Calculated properties

cubic Laves phase TaCo₂ by r2SCAN+rVV10, corrected for spin-orbit coupling -> formation energy per atom -0.1 eV/atom
α-MgH₂ [P4₂/mnm] by HSEsol -> formation energy per atom -0.3 eV/atom [measured: formation enthalpy -75.3 kJ/mol (rutile)]